{"formula": "Cd2Zn4SeTe5", "sg": "P3m1", "xc": "DFT (PBEsol)", "cell parameter a [Å]": 4.330, "lattice parameter c [Å]": 21.39}
{"formula": "FeV2O4 (iron vanadium oxide)", "sg": "Fd-3m", "case": "substitutional Ti on the vanadium site (Ti(V)), 1 in every 8 substituted", "xc": "r2SCAN meta-GGA", "ΔE_sub [eV]": -1.41}
{"formula": "Co2AlSi (cobalt aluminum silicide)", "sg": "Fm-3m", "case": "(110)-oriented surface, thickness t = 7.9 Å", "xc": "DFT (PBEsol)", "workfunction [eV]": 4.92}
{"formula": "La2C2N4O", "sg": "C2/c", "xc": "r2SCAN meta-GGA", "calculated maximum bandgap in the neighbourhood of the Fermi energy [eV]": 3.695, "calculated gap between the highest occupied and lowest unoccupied levels [eV]": 3.695}
{"formula": "W-Pd-Pt compound WPd5Pt3", "sg": "Imm2", "xc": "r2SCAN meta-GGA", "E_f [eV atom⁻¹]": -0.18}
{"formula": "Zr3S2Se4", "case": "neutral Zr vacancy (next to 4 S and 2 Se) in a sheet, 27-atom cell", "xc": "r²SCAN+rVV10", "calculated maximum bandgap in the neighbourhood of the Fermi energy [eV]": 1.664, "calculated gap between the highest occupied and lowest unoccupied levels [eV]": 1.664}
{"formula": "Mg-Ag-Cu compound MgAgCu", "sg": "P4/nmm", "case": "(001)-oriented surface, thickness t = 10.0 Å", "xc": "DFT-LDA", "workfunction [eV]": 4.51}
{"formula": "Ca4MnHgO6", "sg": "C2/m", "xc": "r2SCAN meta-GGA", "volume per atom [Å³/atom]": 13.3}
{"formula": "AuNb4SiC2", "sg": "P-6m2", "xc": "HISS", "electronic DOS in a window of about ±0.4 eV centered on the Fermi energy [states/eV per atom]": 0.341}
{"formula": "Cr-Mn-Al compound CrMn2Al", "sg": "P4/mmm", "case": "(110)-oriented surface, thickness t = 4.0 Å", "xc": "PET-OMat-S (machine-learned potential)", "surface energy [J/m²]": 2.04}
{"formula": "Mg-Rh-Al compound MgRh2Al", "sg": "P4/mmm", "case": "neutral Mg-on-Al antisite (Mg(Al)), 32 atoms per supercell", "xc": "v2-sregTM", "electronic DOS in a window of about ±0.4 eV centered on the Fermi energy [states/eV per atom]": 0.340}
{"formula": "Rb2PbTe2 (rubidium lead telluride)", "sg": "Ibam", "case": "neutral Pb monovacancy (V(Pb)), 30 atoms per supercell", "xc": "HSE06 hybrid DFT", "calculated maximum bandgap in the neighbourhood of the Fermi energy [eV]": 1.430, "calculated gap between the highest occupied and lowest unoccupied levels [eV]": 0.403, "total spin magnetic moment of the cell [Bohr magnetons]": 2, "maximum local spin moment [Bohr magnetons]": 0.162}